compound & theory & remark & result \\
\hline
film of orthorhombic OsAs2(101) on orthorhombic Te2SO7(010) & r2SCAN+rVV10 & - & ideal work of separation 0.274 J/m²; shortest nearest-neighbor distance across the interface 2.22 Å; interface dipole 0.364 eV \\
film of tetragonal potassium azide (100) on tetragonal copper indium diselenide (103) & r2SCAN+rVV10 & - & ideal work of separation 0.367 J/m²; shortest nearest-neighbor distance across the interface 2.24 Å; interface dipole -1.29 eV \\
film of tetragonal TiGa3(112) on cubic praseodymium nitride (100) & r2SCAN+rVV10 & this method failed a lab check: work of separation & ideal work of separation 1.79 J/m² \\
I4/mcm CuAl2(110) on P3121 Se(10-10) & r2SCAN+rVV10 & this method failed a lab check: work of separation & ideal work of separation 2.00 J/m² \\